Mg6S5Se in P3m1
functional: AM05
average electron effective mass: 0.25 m₀

HfGeSi4N8 in I-4, +1% uniaxial strain along [001]
functional: PBEsol
average electron effective mass: 0.51 m₀